Calculated properties

| crystal | symmetry | functional | remark | result |
|---|---|---|---|---|
| Hf2N2O | I4/mmm | PET-OMAD-S (machine-learned potential) | without LO-TO splitting | highest-frequency Γ mode without LO–TO splitting 787 1/cm |
| SrNiAuCd | R3m | DFT (LDA) | - | density of states within about 0.2 eV of the Fermi energy 0.492 states/eV per atom; average electron speed at the Fermi level 5.326 10⁵ m/s |
| CaSn2N2 | R-3m | HSE06+D3(BJ) | - | computed min. direct gap 1.869 eV |
| Ta6IrPd | I4/mmm | r2SCAN+SOC | - | cell volume per atom 17.1 Å³/atom |
| La-Zr-Ir compound LaZr2Ir2 | I4/mmm | MS2 | doubtful: it includes the strain energy of another functional's geometry | formation energy -0.71 eV atom⁻¹ |
| zinc rhodium fluoride ZnRhF6 | R-3 | HISS | - | cell volume per atom 12.9 Å³/atom |
| Sc2InS | C2/m | DFT-HSE06 | - | density of states within about 0.4 eV of the Fermi energy 0.380 states/eV per atom |
| ordered Sr1.5Ca0.5Mg | P4/mmm | SCAN | doubtful: it includes the strain energy of another functional's geometry | formation energy -0.03 eV atom⁻¹ |